Computed values

Within HSE, Ti on Hf's site in HfO2 in Pca21 (charge +1, spin 1/2, about C1 symmetry, nucleus: Hf with 7 O at 2.09 to 2.23 Å, 2.13 Å from the atom with the most spin) (remark: hardly checked against measurements for such a metal; a lower, rearranged state exists; the electron may be partly the host's own; the isotropic part lacks core polarization) is found to have an isotropic hyperfine coupling constant of ¹⁷⁷Hf of -16.6 MHz and an axial part (A∥ − A_iso)/2 of the ¹⁷⁷Hf hyperfine tensor of -0.54 MHz.